DFT results

[r²SCAN on HSE06 geometries] α-Al2O3 (R-3c), F on O's site next to N on O's site, charge +1, spin 1/2, about C1 symmetry, nucleus: Al with 5 O at 1.87 to 1.99 Å and 1 N at 1.93 Å, 1.93 Å from the atom with the most spin: quadrupole coupling constant CQ(²⁷Al) = -3.53 MHz, N↑ − N↓ in the atom's Voronoi cell = 0.003 electrons
[DD-PBE0 on HSE06 geometries] AlN (aluminium nitride), (S(N)–Hf(Al)) defect complex, charge +1, spin 1/2, about Cs symmetry, nucleus: Al with 3 N at 1.85 to 1.86 Å and 1 S at 2.21 Å, 3.75 Å from the atom with the most spin, mean of 2 alike: quadrupole coupling constant CQ(²⁷Al) = 12.4 MHz, N↑ − N↓ in the atom's Voronoi cell = 0.008 electrons